When gaseous ZrBr3 (name: zirconium tribromide) is calculated with binary-encounter-Bethe (BEB) theory on G0W0 levels//ωB97X-D3(BJ) (remark: not checked against measurements), the total electron-impact ionization cross section at 10 eV is 0.220 Å², the total electron-impact ionization cross section at 12 eV is 0.921 Å², the total electron-impact ionization cross section at 15 eV is 4.25 Å², the total electron-impact ionization cross section at 20 eV is 8.80 Å², the total electron-impact ionization cross section at 30 eV is 13.9 Å² and the total electron-impact ionization cross section at 50 eV is 17.2 Å².
When an N atom (bonded to 2 C and Si; one of 2 alike) of intact adsorbed SiH2(NEt2)2 on bare Ru(0001) (coverage 0.63 per nm²) is calculated with PBEsol ΔSCF on r2SCAN+rVV10 geometries (remark: not checked against measurements; at best metastable, as a reacted form is lower), the core-level N 1s binding-energy shift (relative to N bonded to 2 C and Si in gaseous SiH2(NEt2)2, after adding the adsorbate-free surface's work function) is -0.15 eV.
When the reaction Sr(py)* + pyridine(g) → Sr(py)2* (py = pyridine) at a top Sr atom (originally bonded to 7 F) on SrF2(111) (1.29 nm² cell) is calculated with r2SCAN+rVV10 (remark: not checked against measurements; a state may be metastable; crowded by its periodic images), the energy of reaction for ligand uptake is -0.38 eV.
We ran HSE06 at r2SCAN's lattice on C_O–N_O in o-HfO2 (Pca2_1) (charge +1, at a 4-fold site of O, C1 symmetry, local vibrational mode: the only one, mainly a stretch of N-C) (remark: its lab check passed, but had no case like this) and found that its ν_harm is 1402 1/cm.
When an unsupported w-GaN(0001) film (P6_3mc, 10 cation layers) (2×2 cell, with 1 × (N³⁻ added on the positive face and N³⁻ taken off on the negative face) per 35 Å² cell) is calculated with r2SCAN+rVV10 (remark: not checked against measurements), the d_1,2 (cation layers numbered from the P+ surface) is 2.608 Å, the d_2,3 (cation layers numbered from the P+ surface) is 2.595 Å, the d_3,4 (cation layers numbered from the P+ surface) is 2.590 Å, the d_4,5 (cation layers numbered from the P+ surface) is 2.589 Å, the d_5,6 (cation layers numbered from the P+ surface) is 2.588 Å and the d_6,7 (cation layers numbered from the P+ surface) is 2.588 Å.
When bare Al(100) following bromine adsorption, 9.4 × 10¹⁴ cm⁻² Br added (1.27 nm² cell) is calculated with r2SCAN+rVV10 (remark: a rebuilt layer, which a real surface needn't reach), the initial mean Bader charge of surface Al later bonded to 1 added Br is 0.00 e, the mean Bader charge of surface Al bonded to 1 added Br, after modification is 0.25 e, the mean Al–Al back-bond length before modification, for back bonds that stay intact, surface Al bonded to 1 of the added Br is 2.843 Å and the avg. Al-Al back bond length, modified surface, intact bonds, surface Al with 1 added Br is 2.794 Å.
We ran DFT (r2SCAN) on an O atom (bonded to 2 In and 1 Zn; 3.12 Å from the defect) at an O vacancy holding one H (charge +1; as H on metal; the missing O was bonded to 3 In and 1 Zn; nearest metals In at 2.2 Å, In at 2.3 Å, Zn at 2.5 Å, In at 2.6 Å and Ga at 3.3 Å) in amorphous InGaZnO_x (In/Ga/Zn molar ratio 4/1/1) (remark: not checked against measurements; a learned potential made the glass; without the cell's charged background, about 0.2 eV higher per unit of positive charge; with the core hole its sign may differ) and found that its initial-state O 1s core-level binding energy shift relative to the O average in the defect-free film is -0.56 eV and its initial-state O 1s core-level binding energy shift relative to the same atom in the defect-free structure is 0.21 eV.
When an O atom (bonded to 2 In and 2 Zn; 2.93 Å from the defect) at an O vacancy holding one H (charge +1; as H on metal; the missing O was bonded to 4 In; nearest metals In at 2.1 Å, In at 2.2 Å, In at 2.4 Å, In at 2.8 Å and Zn at 3.7 Å) in non-crystalline In-Zn oxide of metal composition In:Zn = 2:1 is calculated with LAK on r2SCAN geometries (remark: such values missed their lab check; a learned potential made the glass; the structure isn't a minimum in HSE06), the ¹⁷O quadrupolar coupling constant C_Q is 3.73 MHz.
We ran DFT (r2SCAN) on an H atom (of a hydroxyl; nearest O at 1.014 and 1.55 Å; its O has Zn at 1.94 Å (which has 4 O), Zn at 1.97 Å (4 O), Zn at 2.40 Å (4 O)) at interstitial H (charge +1; as a hydroxyl; nearest metals Zn at 2.3 Å, Zn at 2.4 Å, Zn at 2.5 Å, Zn at 2.6 Å and Zn at 3.1 Å) in non-crystalline In-Zn oxide of metal composition In:Zn = 1:5 (remark: such values missed their lab check, which had only other elements; a learned potential made the glass) and found that its C_Q (e²qQ/h) of ²H is 0.160 MHz and its quadrupole asymmetry parameter η is 0.07.
When the Bi_P defect in ordered In0.5Al0.5P (P-4m2) is calculated with DD-RSH-CAM, the maximum stable charge state, q_max is 1 e and the q_min (lowest stable charge state) is 0.00 e.
When the etch step (*Ge)GeH2Cl + HCl(g) → *GeH + GeH2Cl2(g) (HCl breaking the last Ge-Ge back bond) on hydrogen-terminated germanium (111) with one Ge-H bond per top-layer atom (1.25 nm² cell) is calculated with HSE06-D3(BJ)//r2SCAN+rVV10 with a ωB97M-V cluster correction (remark: not checked against measurements), the reactant adsorption energy (negative if bound) is -0.23 eV, the E_rxn (non-interacting products minus non-interacting reactants) is 0.07 eV, the ΔE_rxn from isolated reactants to adsorbed products (before desorption) is -0.25 eV and the desorption energy E_des of the volatile product is 0.32 eV.
When the reaction Al(dmap)(CH3)2* → Al(CH3)2* + dmap* on Al-terminated NiAl(100) (dmap: 1-dimethylamino-2-propoxide) is calculated with harmonic transition-state theory on optB88-vdW//rev-vdW-DF2 (remark: the same calculation in rev-vdW-DF2 missed its lab check on barriers), the log10 of the forward rate coefficient in s⁻¹ at 200 °C is 9.1, the log10 of the forward rate coefficient in s⁻¹ at 300 °C is 9.9, the log10 of the forward rate coefficient in s⁻¹ at 400 °C is 10.4, the common logarithm of the rate constant of the back reaction in s⁻¹ per site, at 300 °C and unit coverages is 7.8 and the base-10 logarithm of the reactive sticking coefficient at 300 °C is 0.0.
We ran rev-vdW-DF2 on W on Sc sites at the coincidence-matched interface of bilayer graphene with Al3Sc(111) (one solute atom per 0.87 nm², matched at 3:16 surface cells, rotated by 30°, graphene strained by 1.8% and 1.8%) (remark: not checked against measurements; an idealized interface, with no sites tried inside the graphene) and found that its lowest segregation energy, referenced to a substitutional site in bulk Al3Sc (negative values favour segregation) is -1.06 eV.
When an O atom (of a hydroxyl; neighbours Ga at 1.92 Å (which has 4 O), Ga at 2.13 Å (5 O), In at 2.42 Å (6 O); H at 0.991 Å; 0.99 Å from the defect) at interstitial H (charge -1; as a hydroxyl; nearest metals Ga at 2.4 Å, Ga at 2.5 Å, Ga at 2.6 Å, Ga at 2.6 Å and In at 2.8 Å) in amorphous In-Ga oxide (In:Ga = 1:2) is calculated with HSE06 ΔSCF on r2SCAN geometries (remark: a learned potential made the glass; metals trap two of the electrons, and in HSE06 such forms are almost never as stable as charge +1; includes a lasting rearrangement of the glass; without the cell's charged background, about 0.2 eV higher per unit of positive charge), the O 1s XPS binding energy shift vs. the mean over O atoms in the defect-free film is 0.42 eV.
We ran ωB97M-V/SMD//B3LYP-D4 with no outer waters on the uncharged aqueous species [Pt(C5H7O2)(OH)3(H2O)2] (octahedral, singlet, ligand bound by 1 C; ligand, in any protonation state: acetylacetonate) and found that its Wiberg bond order of the Pt–C bond to the ligand is 0.68, its smallest WBI between Pt and coordinated OH⁻ is 0.45, its largest Pt–hydroxide Wiberg bond order is 0.59, its lowest Pt–OH2 Wiberg bond index is 0.16 and its maximum Pt–OH₂ Wiberg bond index is 0.26.
When 2H-WSe2 (space group P63/mmc) with Cl replacing 1% of the Se atoms (3.2×10²⁰ cm⁻³) (bulk layered crystal, periodic array of neutral dopants, at the undoped r2SCAN+rVV10 lattice, no spin-orbit coupling) is calculated with r2SCAN on r2SCAN+rVV10 geometries (remark: not checked against measurements), the Fermi-surface band velocity as a fraction of the undoped band's, corrected for folding by the dopant superlattice is 0.84, the unfolded-band spectral weight at kF is 76 %, the contribution of chlorine orbitals to the band on the Fermi surface (FS) is 2.4 % and the fraction of the band on the replaced host atom prior to doping, at the Fermi surface is 0.3 %.
When lanthanum-doped HfO2 in the polar Pca2_1 phase, La on 6.25% of cation sites with compensating V_O on 1.56% of O sites (clamped to the polar phase's (001) plane at +1% biaxial strain, in its own lowest orientation, one quasi-random Hf30La2O63 cell) is calculated with r2SCAN+rVV10, the volume per cation is 34.01 Å3 and the σ∥ (mean in-plane stress, tensile positive) is 1.9 GPa.
When the reaction OH(surface) + HCl(g) → Cl(surface) + H2O(g) on α-quartz SiO2(10-10) with 7.6 vicinal silanols per nm², after replacing 5.3 OH per nm² by Cl (1.31 nm² cell) is calculated with r2SCAN+rVV10 (remark: not checked against measurements), the avg. reaction energy, zero to current coverage is 0.43 eV and the coverage-averaged reaction energy, 2.3 nm⁻² → this coverage is 0.40 eV.
We ran ωB97M-V//ωB97X-D3(BJ) on the gas-phase protolysis CrO2Cl2 + HN(CH3)2 → CrO2(N(CH3)2)Cl + HCl (remark: this method missed its lab check on transition metals' reaction enthalpies) and found that its enthalpy change from reactants to products at 298 K is -26.6 kJ/mol, its free enthalpy of reaction ΔrG at 100 °C and 1 bar is -19.6 kJ/mol, its free enthalpy of reaction ΔrG at 200 °C and 1 bar is -17.4 kJ/mol, its free enthalpy of reaction ΔrG at 300 °C and 1 bar is -15.3 kJ/mol and its free enthalpy of reaction ΔrG at 400 °C and 1 bar is -13.3 kJ/mol.
When an O atom (bonded to 4 In at 2.14 to 2.48 Å) in amorphous In2O3 (defect-free, quenched sample 7) is calculated with DFT (r2SCAN) (remark: such values missed their lab check; a learned potential made the glass), the ¹⁷O quadrupolar coupling constant C_Q is 5.37 MHz and the quadrupole asymmetry parameter η is 0.48.
We ran r2SCAN on r2SCAN+rVV10 geometries on reacted SiCl4 (split into Cl3Si (on La and O) and Cl (on La)) on adsorbate-free hexagonal La2O3(0001) (coverage 0.83 per nm²) (remark: other products may be lower) and found that its adsorption-induced vacuum level shift ΔE_vac (relative to the surface without adsorbate) is 0.54 eV.
When Ba(NH3)(OH)(H2O)6⁺ (aq) (distorted dodecahedral, singlet) is calculated with B3LYP-D4/C-PCM with no outer waters, the bond distance between Ba and the ammonia nitrogen is 2.920 Å, the Ba–O(hydroxo) bond length is 2.659 Å, the min. Ba–water bond length is 2.825 Å and the maximum Ba–O(water) bond length is 3.023 Å.
We ran r2SCAN ΔSCF on r2SCAN+rVV10 geometries on a C atom (in C3H10NOSn; bonded to 3 H and Sn) of the adsorbed product of the step O-SnMe(NMe2)2* + H2O → O-SnMe(NMe2)(OH)* + HNMe2 (earlier: SnMe(NMe2)3 binds at O-H and loses NMe2 as HNMe2) on amorphous InGaZnO4 with 6.9 OH per nm² (coverage 0.86 per nm²) (remark: its lab check passed, but had no case like this; one small patch, and a learned potential made the glass; the surface is metastable, as it has a lower form; the product may have lower forms) and found that its C 1s core ionization energy (relative to the vacuum level of the surface with no adsorbate, calibrated using one experimental peak) is 289.70 eV.
We ran HSE06-D3//r2SCAN+rVV10 on pyridine adsorbed on chlorinated α-Al2O3(0001), with 5.1 terminal Cl and 5.1 bridging OH per nm² (coverage 0.73 per nm², reacted: C5H6N (with H from the surface, unbound)) (remark: not checked against measurements; other products may be lower) and found that its adsorption energy with surface reaction, referenced to the gas-phase molecule (exothermic negative) is -1.81 eV.